First-principles data

We ran DFT (r2SCAN) on WNiP (space group P$\bar{6}$2m) and found that its centroid of the occupied nickel d states is -3.12 eV.